{"compound": "low-density a-InGaZnO4 (ρ = 4.75 g/cm³)", "system": "Zn atom (bonded to 4 O; 3.90 Å from the defect) at interstitial H (charge -1; as a hydroxyl; nearest metals Ga at 2.5 Å, Zn at 2.7 Å, In at 2.8 Å, In at 3.1 Å and In at 3.1 Å)", "method": "HSE06 on r2SCAN geometries", "remark": "such values missed their lab check; a learned potential made the glass; metals trap two of the electrons, and in HSE06 such forms are almost never as stable as charge +1; includes a lasting rearrangement of the glass", "quadrupole coupling C_Q of ⁶⁷Zn [MHz]": 41.6}
{"compound": "a-InZnO (In:Zn = 1:5)", "system": "Zn atom (bonded to 3 O; 2.37 Å from the defect) at interstitial H (charge +1; as a hydroxyl; nearest metals Zn at 2.4 Å, Zn at 2.4 Å, Zn at 2.4 Å, Zn at 2.5 Å and Zn at 2.5 Å)", "method": "DFT-r2SCAN", "remark": "such values missed their lab check; a learned potential made the glass", "quadrupole coupling C_Q of ⁶⁷Zn [MHz]": 49.0, "field-gradient asymmetry η": 0.33}
{"compound": "amorphous multicomponent oxide with In, Ga and Zn cations in a mole ratio of 5:1:6", "system": "Zn atom (neighbours O at 1.98, 1.99, 2.15 and 2.16 Å; H at 1.74 Å; nearest metal Zn at 2.60 Å; 1.74 Å from the defect) at interstitial H (charge -1; as H on metal; nearest metals Zn at 1.7 Å, Zn at 1.7 Å, Zn at 1.8 Å, In at 2.9 Å and Zn at 3.3 Å)", "method": "LAK on r2SCAN geometries", "remark": "such values missed their lab check; a learned potential made the glass; usually not the lowest form at this charge; includes a lasting rearrangement of the glass", "quadrupole coupling C_Q of ⁶⁷Zn [MHz]": 14.3, "field-gradient asymmetry η": 0.68}
{"compound": "amorphous multicomponent oxide with In, Ga and Zn cations in a mole ratio of 1:1:4", "system": "Zn atom (bonded to 4 O at 1.92 to 2.00 Å), quenched structure 4, no defects", "method": "r2SCAN with semicore states", "remark": "such values missed their lab check; a learned potential made the glass", "quadrupole coupling C_Q of ⁶⁷Zn [MHz]": -14.3}
{"compound": "amorphous Ga-Zn oxide (Ga:Zn = 1:5)", "system": "Zn atom (with a share of the trapped electrons; neighbours O at 1.91, 2.05 and 2.37 Å; nearest metal Zn at 2.50 Å; 2.4 Å from the defect) at interstitial H (charge -1; as a hydroxyl; nearest metals Zn at 2.3 Å, Zn at 2.4 Å, Ga at 2.5 Å, Zn at 2.5 Å and Zn at 2.6 Å)", "method": "LAK on r2SCAN geometries", "remark": "such values missed their lab check; a learned potential made the glass; it may ionize in a larger cell; metals trap two of the electrons, and in HSE06 such forms are almost never as stable as charge +1; includes a lasting rearrangement of the glass; the sign means little, as η is near 1", "quadrupole coupling C_Q of ⁶⁷Zn [MHz]": -32.1, "field-gradient asymmetry η": 0.90}
{"compound": "amorphous multicomponent oxide with In, Ga and Zn cations in a mole ratio of 1:1:2", "system": "Zn atom (neighbours O at 1.90, 1.94, 1.94 and 2.02 Å; nearest metal Zn at 3.07 Å; 2.49 Å from the defect) at interstitial H (charge +1; as a hydroxyl; nearest metals Zn at 2.5 Å, Zn at 2.6 Å, Zn at 2.6 Å, Zn at 2.9 Å and Zn at 3.0 Å)", "method": "HSE06 on r2SCAN geometries", "remark": "such values missed their lab check; a learned potential made the glass; includes a lasting rearrangement of the glass", "quadrupole coupling C_Q of ⁶⁷Zn [MHz]": 17.4, "field-gradient asymmetry η": 0.16}
{"compound": "amorphous In-Ga-Zn oxide (In:Ga:Zn = 1:3:6)", "system": "Zn atom (bonded to 3 O and 1 H; to 4 O without the defect; 1.78 Å from the defect) at an O vacancy holding two H (charge 0; as two H on metals; the missing O was bonded to 1 In, 1 Ga and 2 Zn; nearest metals Ga at 1.8 Å, Zn at 1.8 Å, Zn at 2.5 Å, In at 2.9 Å and Zn at 3.5 Å)", "method": "LAK on r2SCAN geometries", "remark": "such values missed their lab check; a learned potential made the glass; includes a lasting rearrangement of the glass", "quadrupole coupling C_Q of ⁶⁷Zn [MHz]": 25.6}
{"compound": "amorphous In-Ga-Zn oxide (In:Ga:Zn = 2:1:3)", "system": "Zn atom (bonded to 4 O; 3.48 Å from the defect) (the lower in coupling of 2 such) at an O vacancy (charge 0; the missing O was bonded to 2 In and 1 Zn; nearest metals Zn at 1.7 Å, In at 1.9 Å, In at 2.1 Å, In at 3.3 Å and Zn at 3.5 Å)", "method": "DFT-r2SCAN", "remark": "such values missed their lab check; a learned potential made the glass; it may ionize in a larger cell", "quadrupole coupling C_Q of ⁶⁷Zn [MHz]": -14.7, "field-gradient asymmetry η": 0.61}
{"compound": "a-InZnO (In:Zn = 1:3)", "system": "Zn atom (bonded to 5 O; 1.84 Å from the defect) at an O vacancy (charge 0; the missing O was bonded to 1 In and 3 Zn; nearest metals In at 1.7 Å, Zn at 1.8 Å, Zn at 1.9 Å, Zn at 2.3 Å and Zn at 3.4 Å)", "method": "HSE06 on r2SCAN geometries", "remark": "such values missed their lab check; a learned potential made the glass", "quadrupole coupling C_Q of ⁶⁷Zn [MHz]": 10.2}
{"compound": "a-InZnO (In:Zn = 1:2)", "system": "Zn atom (bonded to 4 O; 3.65 Å from the defect) at an O vacancy holding one H (charge +1; as H on metal; the missing O was bonded to 3 In and 1 Zn; nearest metals Zn at 2.1 Å, In at 2.1 Å, In at 2.6 Å, In at 3.1 Å and In at 3.2 Å)", "method": "DFT-r2SCAN", "remark": "such values missed their lab check; a learned potential made the glass", "quadrupole coupling C_Q of ⁶⁷Zn [MHz]": 19.0, "field-gradient asymmetry η": 0.83}
{"compound": "amorphous multicomponent oxide with In, Ga and Zn cations in a mole ratio of 2:1:1", "system": "Zn atom (bonded to 4 O; 2.62 Å from the defect) at interstitial H (charge -1; as a hydroxyl; nearest metals In at 2.4 Å, In at 2.6 Å, Zn at 2.6 Å, In at 2.6 Å and In at 3.3 Å)", "method": "HSE06 on r2SCAN geometries", "remark": "such values missed their lab check; a learned potential made the glass; it may ionize in a larger cell; metals trap two of the electrons, and in HSE06 such forms are almost never as stable as charge +1; the sign means little, as η is near 1", "quadrupole coupling C_Q of ⁶⁷Zn [MHz]": -17.3}
{"compound": "amorphous In-Ga-Zn oxide (In:Ga:Zn = 5:1:3)", "system": "Zn atom (bonded to 4 O; 2.91 Å from the defect) at an O vacancy holding one H (charge +1; as H on metal; the missing O was bonded to 3 In and 1 Zn; nearest metals Zn at 1.6 Å, In at 2.1 Å, In at 2.6 Å, Zn at 3.0 Å and In at 3.0 Å)", "method": "DFT-r2SCAN", "remark": "such values missed their lab check; a learned potential made the glass", "quadrupole coupling C_Q of ⁶⁷Zn [MHz]": -19.4, "field-gradient asymmetry η": 0.48}